Computed values

Mo₃SeBr₇ [P3m1, trigonal] by r²SCAN+U+rVV10 => mean net atomic charge of Mo from Bader analysis 1.46 e, mean net atomic charge of Se from Bader analysis -0.67 e, mean net atomic charge of Br from Bader analysis -0.53 e
Sr2Ir2Ga3 [C2/m] by DFT (r2SCAN) => mean net atomic charge of Sr from Bader analysis 1.33 e, mean net atomic charge of Ir from Bader analysis -1.47 e, mean net atomic charge of Ga from Bader analysis 0.09 e